| crystal | case | functional | remark | result |
|---|---|---|---|---|
| Ge vacancy near the SiO₂/Ge(001) interface | 4.9 Å into the Ge from interface 1, at a site bonded to 4 Ge | hybrid DFT (HSE06) | one site in one model; one charge is only metastable; not converged with the cell's size; this method missed its lab check | vertical charge transition level above the Ge VBM (charge +1 → 0) -0.14 eV; E(q = 0, geometry of q = +1) − E(q = 0, relaxed geometry) 0.20 eV; configuration coordinate displacement ΔQ for the +1/0 transition 4.3 amu^½ Å |
| Ge vacancy near the HfO₂/Ge(001) interface | 4-fold Ge-coordinated site in Ge, 7.5 Å away from interface 1, where the upper Ge(001) face meets HfO₂ | hybrid DFT (HSE06) | one site in one model; not converged with the cell's size; this method missed its lab check | vertical charge transition level above the Ge VBM (charge -1 → -2) 0.44 eV; E(q = -2, geometry of q = -1) − E(q = -2, relaxed geometry) 0.21 eV; vertical charge transition level above the Ge VBM (charge -2 → -1) 0.08 eV; E(q = -1, geometry of q = -2) − E(q = -1, relaxed geometry) 0.15 eV; configuration coordinate displacement ΔQ for the -1/-2 transition 4.9 amu^½ Å |